First-principles data

SrLa2Cd2H2 (I4/mmm, #139); DFT (LDA); density: 6.19 g/cm³; states at Fermi level: 0.62 per eV per atom
NaRu2As2 (I4/mmm); rev-vdW-DF2; computed band gap: 0.00 eV
hexagonal GeSb2Te4 (R-3m); r²SCAN+D4; computed band gap: 0.41 eV
Pr2BiN (P4/nmm, #129); r²SCAN+rVV10; density: 7.88 g/cm³; energy above competing phases: 0 meV/atom; states at Fermi level: 0.12 per eV per atom
LiHfON (P4/mmm, #123); hybrid DFT (HSE06); energy of formation: -2.22 eV/atom
Cs2PdI3Cl3 (R3m, #160); hybrid DFT (HSE06); computed band gap: 1.06 eV
arsenic triiodide (P63/mmc, #194); hybrid DFT (HSE06); computed least direct gap: 2.35 eV
niobium oxytrifluoride (Cmcm, #63); r²SCAN+rVV10; energy of formation: -3.30 eV/atom
KHg2InO4 (C2/m, #12), gap: HSE06, wavelength: 589, thickness: 500; r²SCAN with independent particles and HSE06's gap, at long wavelengths; long-wave refractive index by independent particles: 2.00; long-wave birefringence by independent particles: 0.360
germanium monohydride (P63/mmc, #194); HSE06+D3; energy of formation: 0.15 eV/atom
YGaS (P4/nmm, #129); r²SCAN+rVV10; net moment: 0.00 μB/atom
ordered LiTe0.5S1.5 (P21/c, #14); hybrid DFT (HSE06); energy of formation: -0.75 eV/atom
Na2SnBi (P4/mmm, #123); r²SCAN+rVV10; width of the clear window above the lowest plasmon: 0.04 eV; width of the hyperbolic range of photon energy: 1.26 eV; lightness L*: 87; least plasma energy over polarisations: 3.37 eV; share of sunlight that a flat surface absorbs: 25 %; plasmonic quality −ε1/ε2 at 633 nm: 7.22
LiPt2Be (P4/mmm); DFT (r2SCAN); net moment: 0.00 μB/atom
Ag2PdI6 (C2/m, #12); r²SCAN, of the electrons alone, at long wavelengths; birefringence: 1.597; refractive index: 3.016
MgHSCl (Pmn21, #31); DFT (r2SCAN); volume: 17.5 Å³/atom
Li3Co5O10 (C2/m, #12), element: Li; harmonic phonons (r²SCAN+U, with PBEsol+U's Born charges); root-mean-square displacement of Li along one axis at 0 K by r2SCAN+U: 0.093 Å; root-mean-square displacement of Li along one axis at 298 K by r2SCAN+U: 0.130 Å
Li3FeF6 (R3), transition: Néel; r²SCAN+U fit to orders; Curie-Weiss temperature by the fit to orders: 0.0 K; magnon bandwidth by the fit to orders: 0.000 meV; magnon speed by the fit to orders: 0.1 km/s
ScMgPdAl (F-43m); DFT (r2SCAN); phonon-limited resistivity at 300 K: 33.6 μΩ cm
Sr2Cu2Ga (Immm, #71); DFT (r2SCAN); volume: 24.2 Å³/atom
Sr2GaSi3 (P3m1, #156); DFT (PBEsol); energy of formation: -0.45 eV/atom
matlockite-type strontium fluorochloride (P4/nmm, #129); r²SCAN+D3; energy of formation: -3.68 eV/atom
cesium hexafluoroplatinate(IV) (P-3m1, #164); DFT (r2SCAN); electronic permittivity: 2.46; lowest optical vibration at Γ: 58 cm⁻¹; highest vibration at Γ, with the longitudinal shift: 593 cm⁻¹
Zr2GeAs (Cmcm, #63); PET-OMAD, Reuss's bound at 300 K (on a structure that the potential relaxed and DFT didn't); Reuss bulk modulus at 300 K by a learned potential: 120 GPa
Mg2GePBr5 (P3m1, #156); r²SCAN+rVV10; density: 3.90 g/cm³; energy above competing phases: 28 meV/atom; cohesive energy: 3.29 eV/atom
Ta2NiTe5 (Cmcm, #63); r²SCAN+rVV10; energy of formation: -0.40 eV/atom
Ti2SbN (P63/mmc); DFT (r2SCAN); net moment: 0.00 μB/atom
CsAuO (I4/mmm, #139); DFT (r2SCAN); density: 7.09 g/cm³; energy above competing phases: -76 meV/atom; cohesive energy: 3.26 eV/atom; vs experiment: CsAuO (tetragonal, KAgO type, I-4): density = 7.26 g/cm³ (directly measured density)
LaAcBr6 (P-6, #174), temperature: 300; r²SCAN+rVV10; share of the heat-carrying phonons' scattering that is by four-phonon collisions at 300 K by the Boltzmann equation in r2SCAN: 5 %; free path beyond which half of the heat is carried at 300 K by the Boltzmann equation in r2SCAN: 16.0 nm
Mg2Pd (Pnma, #62), wavelength: 633, thickness: 10; r²SCAN, from the optical spectrum; plasma energy of the free electrons: 6.49 eV
PdGeS (Pca21); hybrid DFT (HSE06); computed least direct gap: 0.92 eV
ordered Na0.5Li0.5Hg (Fm-3m, #225); DFT (r2SCAN); density: 8.30 g/cm³; energy above competing phases: 48 meV/atom; cohesive energy: 1.17 eV/atom; states at Fermi level: 0.36 per eV per atom